{"formula": "C₁₁H₁₈N₆", "sg": "P-1", "xc": "r2SCAN+rVV10", "average QTAIM atomic volume of C [Å³]": 7.2, "average QTAIM atomic volume of H [Å³]": 6.4, "average QTAIM atomic volume of N [Å³]": 13.1}
{"formula": "Rb₂AlBS₄", "sg": "Fddd", "xc": "r2SCAN+rVV10", "average QTAIM atomic volume of Rb [Å³]": 29.1, "average QTAIM atomic volume of Al [Å³]": 4.9, "average QTAIM atomic volume of B [Å³]": 4.2, "average QTAIM atomic volume of S [Å³]": 34.5}
{"formula": "CeSb", "sg": "P4/mmm", "xc": "r2SCAN+rVV10", "average QTAIM atomic volume of Ce [Å³]": 23.1, "average QTAIM atomic volume of Sb [Å³]": 34.5}
{"formula": "Mg₅WIr₆", "sg": "Immm", "xc": "DFT (r2SCAN)", "average QTAIM atomic volume of Mg [Å³]": 4.8, "average QTAIM atomic volume of W [Å³]": 12.8, "average QTAIM atomic volume of Ir [Å³]": 23.5}
{"formula": "Sc2FeZn6", "sg": "C2/m", "xc": "DFT (r2SCAN)", "average QTAIM atomic volume of Sc [Å³]": 12.0, "average QTAIM atomic volume of Fe [Å³]": 16.2, "average QTAIM atomic volume of Zn [Å³]": 17.1}
{"formula": "KV₃O₈", "sg": "P2₁/m", "xc": "DFT (r2SCAN)", "average QTAIM atomic volume of K [Å³]": 20.9, "average QTAIM atomic volume of V [Å³]": 6.7, "average QTAIM atomic volume of O [Å³]": 14.8}
{"formula": "La₂RuAuC", "sg": "P4/mmm", "xc": "DFT (r2SCAN)", "average QTAIM atomic volume of La [Å³]": 21.8, "average QTAIM atomic volume of Ru [Å³]": 23.3, "average QTAIM atomic volume of Au [Å³]": 31.3, "average QTAIM atomic volume of C [Å³]": 12.7}
{"formula": "NiSnSe₄", "sg": "Imma", "xc": "DFT (r2SCAN)", "average QTAIM atomic volume of Ni [Å³]": 10.7, "average QTAIM atomic volume of Sn [Å³]": 16.9, "average QTAIM atomic volume of Se [Å³]": 29.1}
{"formula": "C36H30Br2MnO2P2", "sg": "P1", "xc": "r2SCAN+rVV10", "average QTAIM atomic volume of Mn [Å³]": 14.0, "average QTAIM atomic volume of H [Å³]": 6.7, "average QTAIM atomic volume of C [Å³]": 12.0, "average QTAIM atomic volume of P [Å³]": 5.0, "average QTAIM atomic volume of O [Å³]": 17.6, "average QTAIM atomic volume of Br [Å³]": 43.7}
{"formula": "Sc₆MnP₂", "sg": "P-62m", "xc": "DFT (r2SCAN)", "average QTAIM atomic volume of Sc [Å³]": 13.4, "average QTAIM atomic volume of Mn [Å³]": 35.2, "average QTAIM atomic volume of P [Å³]": 30.3}
{"formula": "Ba3Hf2TiO9", "sg": "P-3m1", "xc": "DFT (r2SCAN)", "average QTAIM atomic volume of Ba [Å³]": 21.5, "average QTAIM atomic volume of Hf [Å³]": 9.8, "average QTAIM atomic volume of Ti [Å³]": 7.0, "average QTAIM atomic volume of O [Å³]": 13.1}
{"formula": "Y₃Pd₈Zn", "sg": "R3m", "xc": "DFT (r2SCAN)", "average QTAIM atomic volume of Y [Å³]": 15.4, "average QTAIM atomic volume of Pd [Å³]": 19.3, "average QTAIM atomic volume of Zn [Å³]": 17.1}
{"formula": "YNi₄Pt₈", "sg": "I4/mmm", "xc": "DFT (r2SCAN)", "average QTAIM atomic volume of Y [Å³]": 13.6, "average QTAIM atomic volume of Ni [Å³]": 10.0, "average QTAIM atomic volume of Pt [Å³]": 17.5}
{"formula": "ordered RhSn₀.₂₅Si₀.₇₅", "sg": "Pm", "xc": "DFT (r2SCAN)", "average QTAIM atomic volume of Rh [Å³]": 17.3, "average QTAIM atomic volume of Sn [Å³]": 16.1, "average QTAIM atomic volume of Si [Å³]": 11.6}
{"formula": "BiSb₉", "sg": "Cm", "xc": "r2SCAN+rVV10", "average QTAIM atomic volume of Bi [Å³]": 31.6, "average QTAIM atomic volume of Sb [Å³]": 31.2}
{"formula": "KNaPtF₆", "sg": "P312", "xc": "DFT (r2SCAN)", "average QTAIM atomic volume of K [Å³]": 20.5, "average QTAIM atomic volume of Na [Å³]": 8.3, "average QTAIM atomic volume of Pt [Å³]": 12.4, "average QTAIM atomic volume of F [Å³]": 17.0}